According to PET-OMAD-S+D3(BJ) (machine-learned potential), I3InSn [C2/m] (remark: doubtful: it relaxed to a cell whose proportions differ from the given one's by over 8%) has a GH of 8.38 GPa, an isotropic Young's modulus in the Voigt–Reuss–Hill (VRH) scheme of 22.04 GPa, a Poisson's ratio (Hill) of 0.315, a polycrystalline longitudinal elastic wave velocity vl of 2.313 km s⁻¹, a S-wave velocity of the polycrystalline material of 1.202 km s⁻¹ and an elastic-constant Debye temperature TD of 122.2 K.
At the PET-OMat-S (machine-learned potential) level, CoGa4Ni3Pt4 [P-1] shows a GH of 58.43 GPa, an isotropic Young's modulus in the Voigt–Reuss–Hill (VRH) scheme of 157.8 GPa, a highest Gamma-point phonon wavenumber of the calculated cell of 226.9 1/cm, an excess enthalpy over a mechanical mixture of C2/m PtNiGa and C2/m PtCoGa of 6.823 meV per atom, a Poisson's ratio (Hill) of 0.351 and a polycrystalline longitudinal elastic wave velocity vl of 4.401 km s⁻¹.
At the HSE06 level, H2PdRb2 [I4/mmm] shows a GH of 8.12 GPa, an isotropic Young's modulus in the Voigt–Reuss–Hill (VRH) scheme of 20.70 GPa, an elastic stiffness constant C11 of 28.55 GPa, an elastic stiffness constant C12 of 10.37 GPa, an elastic stiffness constant C13 of 7.03 GPa and an elastic stiffness constant C33 of 31.86 GPa.
At the rVV10 level, Bi3SbS2Te4 [Pm] shows a GH of 17.80 GPa, an isotropic Young's modulus in the Voigt–Reuss–Hill (VRH) scheme of 44.80 GPa and a Poisson's ratio (Hill) of 0.258.
At the PET-OMat-S (machine-learned potential) level, FePd2S2 [Ibam] shows a GH of 34.40 GPa, an isotropic Young's modulus in the Voigt–Reuss–Hill (VRH) scheme of 93.79 GPa, a highest Gamma-point phonon wavenumber of the calculated cell of 406.7 1/cm, a Poisson's ratio (Hill) of 0.363, a polycrystalline longitudinal elastic wave velocity vl of 4.591 km s⁻¹ and a S-wave velocity of the polycrystalline material of 2.127 km s⁻¹.
At the Stillinger-Weber (force field) level, S2SeTe2Zn5 [Cm] shows a GH of 34.19 GPa, an isotropic Young's modulus in the Voigt–Reuss–Hill (VRH) scheme of 90.27 GPa, a Poisson's ratio (Hill) of 0.320, a polycrystalline longitudinal elastic wave velocity vl of 5.063 km s⁻¹, a S-wave velocity of the polycrystalline material of 2.604 km s⁻¹ and an elastic-constant Debye temperature TD of 301.5 K.
At the PET-OMat-S (machine-learned potential) level, Cd3LaMg2 [Amm2] shows a GH of 11.18 GPa, an isotropic Young's modulus in the Voigt–Reuss–Hill (VRH) scheme of 30.68 GPa, a highest Gamma-point phonon wavenumber of the calculated cell of 202.4 1/cm, a Poisson's ratio (Hill) of 0.372, a polycrystalline longitudinal elastic wave velocity vl of 3.091 km s⁻¹ and a S-wave velocity of the polycrystalline material of 1.396 km s⁻¹.
At the PET-MAD-S 1.6 (machine-learned potential) level, CuHfPdPt [I-4m2] shows a GH of 67.06 GPa, an isotropic Young's modulus in the Voigt–Reuss–Hill (VRH) scheme of 178.5 GPa, an elastic stiffness constant C11 of 221.5 GPa, an elastic stiffness constant C12 of 162.3 GPa, an elastic stiffness constant C13 of 133.4 GPa and an elastic stiffness constant C33 of 286.7 GPa.
According to PET-OMat-S (machine-learned potential), ordered LaSe0.25S0.75 [Pm-3m] has a GH of 30.07 GPa, an isotropic Young's modulus in the Voigt–Reuss–Hill (VRH) scheme of 80.00 GPa, a highest Gamma-point phonon wavenumber of the calculated cell of 234.3 1/cm, an excess enthalpy over a mechanical mixture of Fm-3m LaS and Fm-3m LaSe of 15.11 meV per atom, a Poisson's ratio (Hill) of 0.330 and a polycrystalline longitudinal elastic wave velocity vl of 4.523 km s⁻¹.
According to PET-OMAD-S (machine-learned potential), Ag7Al2AuSb [Cm] has a GH of 23.52 GPa, an isotropic Young's modulus in the Voigt–Reuss–Hill (VRH) scheme of 65.52 GPa, a Poisson's ratio (Hill) of 0.393, a polycrystalline longitudinal elastic wave velocity vl of 3.655 km s⁻¹, a S-wave velocity of the polycrystalline material of 1.537 km s⁻¹ and an elastic-constant Debye temperature TD of 200.9 K.
According to PBEsol, Cd2K2Rb2SiSn [Amm2] has a GH of 7.87 GPa, an isotropic Young's modulus in the Voigt–Reuss–Hill (VRH) scheme of 20.19 GPa, a highest Gamma-point phonon wavenumber of the calculated cell of 287.6 1/cm, an excess enthalpy over a mechanical mixture of Amm2 RbKCdSn and Amm2 RbKCdSi of 0.782 meV per atom, a Poisson's ratio (Hill) of 0.283 and a polycrystalline longitudinal elastic wave velocity vl of 2.701 km s⁻¹.
According to PET-OMat-S (machine-learned potential), CdTe3Zn2 [Cmc21] has a GH of 18.42 GPa, an isotropic Young's modulus in the Voigt–Reuss–Hill (VRH) scheme of 47.83 GPa, a Poisson's ratio (Hill) of 0.298, a polycrystalline longitudinal elastic wave velocity vl of 3.422 km s⁻¹, a S-wave velocity of the polycrystalline material of 1.834 km s⁻¹ and an elastic-constant Debye temperature TD of 192.8 K.
According to PET-OMat-S (machine-learned potential), Al4CoIrNi2 [I4mm] has a GH of 67.71 GPa, an isotropic Young's modulus in the Voigt–Reuss–Hill (VRH) scheme of 179.9 GPa, an elastic stiffness constant C11 of 289.2 GPa, an elastic stiffness constant C12 of 69.79 GPa, an elastic stiffness constant C13 of 162.5 GPa and an elastic stiffness constant C33 of 203.0 GPa.
According to PBEsol, CCl2N2Pb2 [C2/m] has a GH of 14.99 GPa, an isotropic Young's modulus in the Voigt–Reuss–Hill (VRH) scheme of 40.22 GPa, a Poisson's ratio (Hill) of 0.341, a polycrystalline longitudinal elastic wave velocity vl of 3.223 km s⁻¹, a S-wave velocity of the polycrystalline material of 1.582 km s⁻¹ and an elastic-constant Debye temperature TD of 192.3 K.
At the PBEsol level, Cd2HgS2Te [Imm2] shows a GH of 15.60 GPa, an isotropic Young's modulus in the Voigt–Reuss–Hill (VRH) scheme of 42.62 GPa, a Poisson's ratio (Hill) of 0.366, a polycrystalline longitudinal elastic wave velocity vl of 3.461 km s⁻¹, a S-wave velocity of the polycrystalline material of 1.591 km s⁻¹ and an elastic-constant Debye temperature TD of 176.3 K.
According to PET-OMAD-S (machine-learned potential), BiKPb [P63mc] has a GH of 9.44 GPa, an isotropic Young's modulus in the Voigt–Reuss–Hill (VRH) scheme of 24.09 GPa, an elastic stiffness constant C11 of 32.32 GPa, an elastic stiffness constant C12 of 15.09 GPa, an elastic stiffness constant C13 of 11.57 GPa and an elastic stiffness constant C33 of 23.55 GPa.
According to PET-OMat-S (machine-learned potential), CoRh5Sc4Sn4 [Pm] has a GH of 60.59 GPa, an isotropic Young's modulus in the Voigt–Reuss–Hill (VRH) scheme of 156.7 GPa, a highest Gamma-point phonon wavenumber of the calculated cell of 265.5 1/cm, an excess enthalpy over a mechanical mixture of R3m Sc2Rh3Sn2 and R3m Sc2Co3Sn2 of 3.518 meV per atom, a Poisson's ratio (Hill) of 0.293 and a polycrystalline longitudinal elastic wave velocity vl of 5.098 km s⁻¹.
According to MACE-MPA-0 (machine-learned potential), Fe5B2Ge [I4/mcm] has a GH of 100.6 GPa, an isotropic Young's modulus in the Voigt–Reuss–Hill (VRH) scheme of 257.0 GPa, an elastic stiffness constant C11 of 327.5 GPa, an elastic stiffness constant C12 of 155.8 GPa, an elastic stiffness constant C13 of 134.0 GPa and an elastic stiffness constant C33 of 252.2 GPa.
At the PBEsol level, CsSrSb [P4/nmm] shows a GH of 7.44 GPa, an isotropic Young's modulus in the Voigt–Reuss–Hill (VRH) scheme of 19.36 GPa, an elastic stiffness constant C11 of 30.76 GPa, an elastic stiffness constant C12 of 5.03 GPa, an elastic stiffness constant C13 of 11.80 GPa and an elastic stiffness constant C33 of 26.66 GPa.
At the PET-OMAD-S (machine-learned potential) level, MoRu6Al5 [Immm] shows a GH of 105.6 GPa, an isotropic Young's modulus in the Voigt–Reuss–Hill (VRH) scheme of 272.5 GPa, a Poisson's ratio (Hill) of 0.291, a polycrystalline longitudinal elastic wave velocity vl of 6.425 km s⁻¹, a S-wave velocity of the polycrystalline material of 3.491 km s⁻¹ and an elastic-constant Debye temperature TD of 488.5 K.
According to SevenNet-0 (machine-learned potential), Al4As2InSb3 [R3m] has a GH of 18.10 GPa, an isotropic Young's modulus in the Voigt–Reuss–Hill (VRH) scheme of 48.44 GPa, an elastic stiffness constant C11 of 73.04 GPa, an elastic stiffness constant C12 of 35.56 GPa, an elastic stiffness constant C13 of 36.35 GPa and an elastic stiffness constant C33 of 88.84 GPa.
According to EAM (force field), PdAuAg [C2] has a GH of 37.92 GPa, an isotropic Young's modulus in the Voigt–Reuss–Hill (VRH) scheme of 105.3 GPa, a Poisson's ratio (Hill) of 0.388, a polycrystalline longitudinal elastic wave velocity vl of 3.824 km s⁻¹, a S-wave velocity of the polycrystalline material of 1.635 km s⁻¹ and an elastic-constant Debye temperature TD of 218.1 K.
At the MACE-MPA-0 (machine-learned potential) level, MgSeTe3Zn3 [Pmm2] shows a GH of 19.05 GPa, an isotropic Young's modulus in the Voigt–Reuss–Hill (VRH) scheme of 50.07 GPa, a Poisson's ratio (Hill) of 0.314, a polycrystalline longitudinal elastic wave velocity vl of 3.807 km s⁻¹, a S-wave velocity of the polycrystalline material of 1.983 km s⁻¹ and an elastic-constant Debye temperature TD of 214.5 K.
According to SevenNet-l3i5 (machine-learned potential), In2NZr4 [I41/amd] has a GH of 37.01 GPa, an isotropic Young's modulus in the Voigt–Reuss–Hill (VRH) scheme of 100.2 GPa, an elastic stiffness constant C11 of 189.8 GPa, an elastic stiffness constant C12 of 91.33 GPa, an elastic stiffness constant C13 of 88.65 GPa and an elastic stiffness constant C33 of 131.1 GPa.